r²SCAN+rVV10 run on Au(SeO3)Cl [P-1] finished: mass per unit volume = 5.67 g/cm^3, energy relative to competing phases = -20 meV atom⁻¹, energy of cohesion = 3.30 eV atom⁻¹
r²SCAN run on Na2ZnO2 [P21/c] finished: mass per unit volume = 3.68 g/cm^3, energy relative to competing phases = -4 meV atom⁻¹, energy of cohesion = 3.40 eV atom⁻¹
r²SCAN run on La3B2N4 [Immm] finished: mass per unit volume = 6.40 g/cm^3, energy relative to competing phases = -17 meV atom⁻¹, energy of cohesion = 6.33 eV atom⁻¹, N(EF) = 0.12 per eV per atom [experiment: density 6.43 g/cm³ (orthorhombic, single crystal, calculated from X-ray cell, X-ray diffraction)]
HSE06+D3 run on Sm3Au3Bi4 [I-43d] finished: mass per unit volume = 12.59 g/cm^3, energy relative to competing phases = -66 meV atom⁻¹
r²SCANh run on Ag4NiIr3(SO4)8 [P-1] finished: mass per unit volume = 5.07 g/cm^3, energy relative to competing phases = 0 meV atom⁻¹
r²SCAN+rVV10 run on Y2InSe [R-3m] finished: mass per unit volume = 5.86 g/cm^3, energy of cohesion = 4.82 eV atom⁻¹, N(EF) = 0.423 per eV per atom
r²SCAN run on LaNi3Zn2 [P6/mmm] finished: mass per unit volume = 8.10 g/cm^3, energy relative to competing phases = 30 meV atom⁻¹, energy of cohesion = 3.81 eV atom⁻¹, N(EF) = 0.47 per eV per atom
r²SCAN run on IrGa4Al [I4/mcm] finished: mass per unit volume = 8.30 g/cm^3, energy relative to competing phases = 20 meV atom⁻¹, energy of cohesion = 4.03 eV atom⁻¹, N(EF) = 0.39 per eV per atom